Simulation summary

Formula	Symmetry	System	Method	Remark	E_f [eV]
CuAu7	Fm-3m, cubic	N_i^0, supercell of 32 atoms, under gold-rich conditions	optB88-vdW	doubtful: it includes the strain energy of another functional's geometry	3.18
CaMgAsBr	Pmm2, orthorhombic	V_As^0, 32 atoms per supercell, pure elements as reference	PET-OMat-S (machine-learned potential)	-	2.76
spinel ZnGa2O4	Fd-3m	neutral O vacancy, 28-atom cell, from the pure elements	MACE-MPA-0 (machine-learned potential)	-	5.12
Ta2Nb3N5	P-6m2, hexagonal	V_Nb^0 (site 2 of 2), 40 atoms per supercell, pure elements as reference	PBE	-	3.55
CsAgF3	I4/mcm, tetragonal	V_Cs^0, 30 atoms per supercell, pure elements as reference	PET-OMat-S (machine-learned potential)	-	4.84
CaHg	Cmmm, orthorhombic	V_Ca^0, 32-atom supercell at +1% equibiaxial strain parallel to (110), Hg-rich growth conditions	r2SCAN	doubtful	0.92
K4ZnAs2	R-3m, rhombohedral	As_Zn^0, 28 atoms per supercell, pure elements as reference	r2SCAN	doubtful: it includes the strain energy of another functional's geometry	0.67
GaBP2	R3m, rhombohedral	V_B^0, 28 atoms per supercell, pure elements as reference	PBEsol	-	0.91
KNi2In9	P6/mmm, hexagonal	V_Ni^0, 24 atoms per supercell, pure elements as reference	PBEsol	-	0.76
In3GaTe2Se2	P3m1, trigonal	V_Ga^0, 32 atoms per supercell, pure elements as reference	PET-OMat-S+D3(BJ) (machine-learned potential)	-	1.76
novgorodovaite (CaCH2O3Cl)	-	V_Cl^0, 32 atoms per supercell, pure elements as reference	PBE+D3(BJ)	doubtful: it includes the strain energy of another functional's geometry	3.97
MgSnAs2	R3m, rhombohedral	V_Mg^0, 28 atoms per supercell, pure elements as reference	PET-MAD-S 1.6 (machine-learned potential)	-	3.64
TaMoSe4	P-6m2	neutral Se vacancy (next to 3 Mo), 24-atom cell, from the pure elements	LDA	doubtful: it includes the strain energy of another functional's geometry	3.53
L10 PtPd	P4/mmm, tetragonal	Pt_Pd^0, 32-atom supercell at -0.75% equibiaxial strain parallel to (001), Pt-rich growth conditions	PBE	-	-0.05
WIrO4	I4_1md, tetragonal	V_W^0, 24 atoms per supercell, pure elements as reference	r2SCAN+SOC	doubtful: it includes the strain energy of another functional's geometry	3.30
Ge4SSe7	C2, monoclinic	V_Ge^0 (next to 4 Se), 36 atoms per supercell, pure elements as reference	PET-MAD-S 1.6 (machine-learned potential)	-	2.65
PbSi5C6	P3m1	neutral C vacancy (site 5 of 6), 36-atom cell, from the pure elements	PBE+D3	doubtful: it includes the strain energy of another functional's geometry	4.42
TaWMo5P7	P3m1, trigonal	V_Mo^0 (site 4 of 5), 42 atoms per supercell, pure elements as reference	PBE	-	2.27
WMoS2Se2	Pm, monoclinic	Mo_W^0 (next to 4 S and 2 Se), 24 atoms per supercell, pure elements as reference	PBE	doubtful: it includes the strain energy of another functional's geometry	-0.28
CrMnB2	Amm2, orthorhombic	Mn_Cr^0, 24 atoms per supercell, pure elements as reference	PBEsol	-	0.08
corundum-type In2O3	-	V_O^0, supercell of 40 atoms, under oxygen-rich conditions	MACE-MPA-0 (machine-learned potential)	-	4.22
Si3P4	I-43d, cubic	P_Si^0, supercell of 28 atoms, under silicon-rich conditions	PBE	-	0.58
MgSn3O4	Pmm2	neutral Mg-on-Sn antisite (site 2 of 2), 32-atom cell, from the pure elements	SevenNet-l3i5+D3(BJ) (machine-learned potential)	-	-1.87
GeSi3O8	C2	neutral Si interstitial, 24-atom cell, from the pure elements	SevenNet-0 (machine-learned potential)	-	1.67